The reaction Ru(PhEt)(Et-chd) → Ru(PhEt)* + Et-chd (Ru(PhEt)(Et-chd) = (1-ethyl-1,4-cyclohexadiene)(ethylbenzene)ruthenium) on wurtzite CoO(0001) with 5.7 bridging OH per nm² (a model of native cobalt oxide) (1.40 nm² cell, gas at 10 Pa) was studied in transition-state theory on HSE06-D3(BJ)//r2SCAN+rVV10 (remark: r2SCAN+rVV10 missed its lab check on sticking probabilities; a lower path may exist; crowded by its periodic images), where its log10 of the net turnover frequency in s⁻¹ at 150 °C, neglecting competing reactions equals -6.9, its log10 of the net turnover frequency in s⁻¹ at 250 °C, neglecting competing reactions equals -5.8, its log10 of the net turnover frequency in s⁻¹ at 350 °C, neglecting competing reactions equals -5.0 and its log10 of the net turnover frequency in s⁻¹ at 450 °C, neglecting competing reactions equals -4.4.